Calculated properties

r2SCAN+rVV10 run on InMe3 adsorbed on 4H-SiC(000-1), with one H on each top C atom, non-dissociative adsorption, θ = 1.02 nm⁻² (remark: not checked against measurements) finished: adsorption energy, defined as E(adsorbate/surface) − E(surface) − E(free adsorbate) = -0.51 eV
DFT-r2SCAN run on a-In–Ga–Zn–O with cation ratio In:Ga:Zn = 1:4:1, O atom (bonded to 2 Ga and 1 Zn; 3.50 Å from the defect) at interstitial H (charge +1; as a hydroxyl; nearest metals Ga at 2.3 Å, Zn at 2.3 Å, Ga at 2.4 Å, Ga at 2.5 Å and In at 2.8 Å) (remark: such values missed their lab check; a learned potential made the glass) finished: C_Q(¹⁷O) = 5.07 MHz, EFG tensor asymmetry = 0.50
r2SCAN molecular dynamics run on Si(111) bearing one H on each top Si atom, 5.2 per nm² of these then exchanged for Cl, one impact of a neutral 25 eV Ar atom, perpendicular impact on a slab at 0 K, lateral offsets of 1.16 Å from Cl lying 2.0 Å above the uppermost host atom and 1.16 Å from Si lying 0.1 Å below it, depth positive below that atom (remark: one trajectory, not a mean) finished: depth z of the projectile 34.8 fs into the simulation = -2.39 Å, depth z of the projectile 43.3 fs into the simulation = -1.92 Å, depth z of the projectile 79.4 fs into the simulation = -0.93 Å, depth z of the projectile 141 fs into the simulation = -1.91 Å, depth z of the projectile 231.5 fs into the simulation = -4.12 Å, depth z of the projectile 293.9 fs into the simulation = -5.85 Å
transition-state theory on r2SCAN+rVV10 run on a-SiO₂ with 4.1 F/nm², etch step (*O)3SiF + Cl2(g) → (*O)2SiClF + *OCl (Cl2 breaking the Si-O back bond), starting geometry around one Si atom: Si-F bond of 1.56 Å, Si-O bonds of 1.61, 1.62 and 1.63 Å, in a cell of 1.45 nm² (remark: this method missed its lab check on barriers; a lower path may exist; a spin crossing wasn't calculated; one patch of a glass that a learned potential made; one site of one small amorphous model; the surface is metastable, as it has a lower form) finished: lg(r/s⁻¹) per free surface site at 25 °C, starting from the gas at a pressure of 1 Torr = -48.4, lg(r/s⁻¹) per free surface site at 250 °C, starting from the gas at a pressure of 1 Torr = -26.7, lg(r/s⁻¹) per free surface site at 600 °C, starting from the gas at a pressure of 1 Torr = -14.9, log10 of the rate coefficient in s⁻¹ for crossing the activation barrier from the adsorbed state, 25 °C = -44.1, log10 of the rate coefficient in s⁻¹ for crossing the activation barrier from the adsorbed state, 250 °C = -20.1, log10 of the rate coefficient in s⁻¹ for crossing the activation barrier from the adsorbed state, 600 °C = -7.2
PBEsol on r2SCAN+rVV10 geometries run on a shorted capacitor of polar (Pca21) Hf0.5Zr0.5O2 (001) between N-ended TiN(111) electrodes, 8 cation planes thick, ordered alloy, rock-salt TiN strained to fit the film, abrupt single-domain model, polarization counted from cubic fluorite, with 1 O added for each outermost cation at its top interface, at the bottom electrode (remark: the same calculation in r2SCAN+rVV10 missed its lab check; an electrode reconstructed; sensitive to spin; includes any change in the interface's bonding) finished: ΔΦB for electrons (P away from electrode − P toward electrode) = -2.07 eV
harmonic transition-state theory on rev-vdW-DF2 run on HCOOH* → COOH* + H* on Cp-precovered Rh(211) (1.7 Cp/nm²), slab area 1.78 × 10⁻¹⁴ cm² per cell (remark: this method missed its lab check on clean surfaces' barriers; the barrier may be too high, as the path starts above the reactants' lowest state; the layer rearranges into a higher form than its reference, and a lower one may exist; the search may have missed a lower arrangement of the layer; the saddle is mainly another motion than the bond's breaking) finished: 200 °C forward rate constant, log10(k/s⁻¹) = 7.9, 300 °C forward rate constant, log10(k/s⁻¹) = 8.6, 400 °C forward rate constant, log10(k/s⁻¹) = 9.2, log10 kb (s⁻¹ per site, unit coverages) at 300 °C = 1.7
DFT-r2SCAN run on ZnTe, missing Zn atom paired with Te-site P, energetically preferred configuration in each charge state (remark: the pair may not be bound; not checked against measurements) finished: triple acceptor level (2-/3-) above Ev = 1.36 eV, shift per unit pressure of the (-2/-3) defect level measured from the valence band edge, ET − EV = -25 meV/GPa, rate of change with pressure of EC − ET for the (-2/-3) level = 126 meV/GPa
r2SCAN+rVV10 run on free-standing Hf₀.₅Zr₀.₅O₂ slab (parent phase: non-polar orthorhombic Pbcn, orientation: (110), cation layers: 4), 5.0 x 5.7 x 5.2 Å reference cell for hkl, interleaved Hf and Zr planes, top and bottom surfaces each with 2 H₂O adsorbed per 39 Å² cell (remark: not checked against measurements; sensitive to the arrangement of H) finished: absolute difference in E_vac between the top and bottom surfaces = 0.00 eV, ionisation energy minus that of the adsorbate-free film (taken from the bulk valence band edge, mean of both sides) = 0.49 eV
ωB97X-D3(BJ) run on gaseous Te(NEtMe)2⁻, doublet, anion of: bis(ethylmethylamido)tellurium finished: Hirshfeld partial charge on tellurium = -0.06 e, Hirshfeld charge on each ethylmethylamido ligand = -0.47 e, Hirshfeld Nα − Nβ for the Te atom = 0.48, Hirshfeld spin population on each ethylmethylamido ligand = 0.26
DFT-r2SCAN run on 2H-MoS₂ (space group P6₃/mmc), H interstitial paired with S-site F, 2H polytype, at the measured lattice, charge -1, Cs symmetry, local vibrational mode: the 2nd highest of 4 finished: proportion of the vibrational mode's kinetic energy localised on the hydrogen of the defect = 0.98, polar angle θ of the displacement relative to c (defect H) = 87 degrees
DFT-HSE06 run on alpha-Al2O3 (space group R-3c), N on O's site next to interstitial Cu, charge +3, spin 3/2, about C1 symmetry, nucleus: O with 4 Al at 1.89 to 2.17 Å and 1 Cu at 1.93 Å, 2.75 Å from the atom with the most spin finished: ¹⁷O HFC principal value Aii (lowest in magnitude) = -4.86 MHz, ¹⁷O principal hyperfine coupling constant (middle by magnitude) = -6.32 MHz, ¹⁷O principal hyperfine coupling constant (largest in magnitude) = -33.0 MHz, core-polarization contribution to the ¹⁷O isotropic hyperfine coupling constant = 7.65 MHz
RPBE ΔSCF on r2SCAN+rVV10 geometries run on bare Al(111), O atom (bonded to 3 Al of the surface) of reacted NO (split into N (on Al) and O (on Al)), coverage 0.91 per nm² (remark: its lab check passed, but had no case like this; other products may be lower) finished: EB(O 1s) (EF = 0, calibrated to one experimental line) = 530.88 eV
harmonic transition-state theory on rev-vdW-DF2 run on reaction Co(acac)2* → Co(acac)* + acac* on Al/Co-terminated CoAl(110), acac: acetylacetonate (remark: this method missed its lab check on barriers) finished: log10 of the reaction probability per gas-surface collision at 300 °C = 0.0
RPBE on rescaled r2SCAN geometries run on one additional Cl atom incorporated in an amorphous Ir₄₅Ta₅₅ matrix, averaged over structural models, half occupation of the deepest site at equilibrium with ideal-gas Cl₂ (remark: not checked against measurements; the glass itself settled at a site, which makes this unsure; a most stable site has a host atom moved to another place, and a lower one may have been missed; a site's energy may be too low, if the glass itself settled; a learned potential made the glass) finished: decadic logarithm of the 25 °C gas pressure in bars = 50.0, decadic logarithm of the 100 °C gas pressure in bars = 41.9, decadic logarithm of the 400 °C gas pressure in bars = 27.3
optB86b-vdW run on an antiparallel bilayer of H-WTe2 on ZrS2 midway between AbC AcA and AbC BaB stacking, sites lettered from the bottom, anions in capitals, strained to a common lattice (remark: not checked against measurements; rough, as the gap is nearly or fully closed) finished: ΔV (top vacuum − bottom vacuum) = 595.5 mV
PBE0-D3(BJ)/SMD//B3LYP-D4 run on the aqueous oxidation of the Si-Si bond of SiH-Si at a corner of a ten-atom cage cut from silicon and capped with H, as on a (111) face (a cluster model of silicon) by H2O2 with HCl, 3 further explicit waters, etchant at 1 mol/L, its parts already together, one-step oxidation (remark: this method missed its lab check; the change with temperature is unreliable) finished: log10 of the Eyring rate constant per bond (s⁻¹) at 80 °C and 1 M preassociated etchant = -7.7
r2SCAN+rVV10 run on (0001) surface of β-Si₃N₄ bearing 6.0 NH₂ and 6.0 NH per square nanometer, band of the bend of NH bonded to two Si (the 2nd highest in wavenumber of 3 such; 2 modes per cell) at the reacting site after the step N-H* + Si(nPr)Cl3 → N-Si(nPr)Cl2* + HCl, computational cell 1.5 nm² in area (remark: such values missed their lab check in r2SCAN+rVV10; the product may have lower forms) finished: harmonic freq. (intensity-weighted avg.) = 1196 cm-1, harmonic freq. (deuterated, H → D) = 1031 cm-1
HSE06 on r2SCAN geometries run on a-In–Ga–Zn–O with cation ratio In:Ga:Zn = 10:1:1, O atom (bonded to 3 In; 2.76 Å from the defect) at interstitial H (charge +1; as a hydroxyl; nearest metals In at 2.7 Å, In at 2.7 Å, In at 2.7 Å, In at 3.2 Å and In at 3.2 Å) (remark: such values missed their lab check; a learned potential made the glass; the structure isn't a minimum in HSE06) finished: C_Q(¹⁷O) = 4.79 MHz
DFT-HSE06 run on Si monovacancy near the interface between Al₂O₃ and Si(001), 0.4 Å into the Si from interface 2, the lower (001) face of Si against Al2O3, at a site bonded to 2 O + 2 Si (remark: one site in one model; one charge is only metastable; includes a wider rearrangement of the stack; the carrier is trapped on other atoms nearby; its rebonding leaves an atom further out short of a bond; not converged with the cell's size; this method missed its lab check; includes rebonding) finished: optical (vertical) transition level ε_opt(+1→0) above the valence band edge of Si = 0.76 eV, E_relax after vertical transition (+1 → 0) = 1.01 eV, configuration coordinate displacement ΔQ for the +1/0 transition = 7.7 amu^½ Å
rev-vdW-DF2//r2SCAN+rVV10 run on H-covered AlN(0001̄), reaction Zn(C2H5)2(g) + H* → ZnC2H5* + C2H6(g) (exchange with a surface group; the molecule's C atom bonds to the surface group's H atom, and the rest of the molecule stays on the surface) at a surface N atom, one top atom in four left bare, the rest capped with H, 1.00 nm² cell (remark: not checked against measurements) finished: reactant adsorption energy (negative if bound) = -1.00 eV, net energy change from isolated reactants to isolated products = -0.86 eV, energy change on going from infinitely separated reactants to surface-bound products, before any desorb = -1.11 eV, desorption energy of the gas-phase product = 0.24 eV
DFT-HSE06 run on ZrSiO₄ (space group I4₁/amd), missing O atom paired with a missing O atom, charge +1, spin 1/2, about C2v symmetry, nucleus: Zr with 7 O at 2.05 to 2.25 Å, 3.7 Å from the atom with the most spin, mean of 2 alike (remark: hardly checked against measurements for such a metal; the orbital term is left out, and may be large; the isotropic part lacks core polarization) finished: ⁹¹Zr anisotropic hyperfine coupling constant b (A∥ = a + 2b) = -5.35 MHz
LAK on r2SCAN geometries run on a-In-Ga-O (cation ratio In:Ga = 1:2), O atom (bonded to 3 Ga; 3.43 Å from the defect) at an O vacancy holding one H (charge +1; as H on metal; the missing O was bonded to 3 Ga; nearest metals Ga at 1.6 Å, Ga at 2.8 Å, Ga at 2.9 Å, In at 3.1 Å and Ga at 3.5 Å) (remark: such values missed their lab check; a learned potential made the glass) finished: C_Q(¹⁷O) = 5.03 MHz
DFT-r2SCAN run on beta-Ga2O3 (space group C2/m), N on O's site next to Zn on Ga's site, charge 0, on the O site with 3 Ga at 1.84 to 1.94 Å and the Ga site with 4 O at 1.84 to 1.87 Å finished: Bader charge of one O atom 2.9 Å from the defect center = -1.30 e, Bader charge of one Ga atom 3.1 Å from the defect center = 1.89 e, Bader charge of one O atom 3.1 Å from the defect center = -1.30 e, average Bader charge of 2 O atoms 3.7 Å from the defect center = -1.30 e, Bader charge of one Ga atom 3.8 Å from the defect center = 1.89 e, Bader charge of one O atom 3.8 Å from the defect center = -1.30 e
r2SCAN+rVV10 run on silicon-rich hydrogenated amorphous silicon nitride (SiN:H) with 13% H (modelled as Si52N56H16), one Ar atom, at one cell's lowest site, centred 2.22 Å from the nearest atom of the undisturbed glass, closest contact Ar to H 2.39 Å (remark: not checked against measurements; the glass is a bond-switching model) finished: incorporation energy E_inc (free-gas reference, negative means bound) = 0.13 eV, zero-point vibrational energy (ZPVE) correction to the solution energy = 0.02 eV